DFT (r2SCAN) gives Sc6SbSe5 [#12] an average volume per atom of 21 Å3/atom.
hybrid DFT (HSE06) gives a slab cut parallel to the (110) plane of InAgLaSr (around 8 Å in thickness) a work function Φ of 3.2 eV.